Calculated properties

Q: What does PBEsol give for a neutral lanthanum vacancy (next to 4 La and 12 Rh) in SrLa3Rh8 (R3m) (36-atom cell)?
A: The density of states within about 0.4 eV of the Fermi energy is 0.935 states/eV per atom.